- N5 Ta2 W3 [P-6m2, #187]: PBEsol volume 10.3 Å³ per atom